We ran r2SCAN on an O atom (bonded to 1 In and 2 Ga; 2.92 Å from the defect) at an O vacancy (charge 0; the missing O was bonded to 3 In; nearest metals In at 1.8 Å, In at 1.9 Å, In at 2.3 Å, Ga at 3.2 Å and Zn at 3.6 Å) in low-density a-InGaZnO4 model with ρ = 4.75 g·cm⁻³ (remark: such values missed their lab check; a learned potential made the glass) and found that its ¹⁷O quadrupole coupling C_Q (eQV_zz/h) is 6.05 MHz and its EFG asymmetry parameter η is 0.06.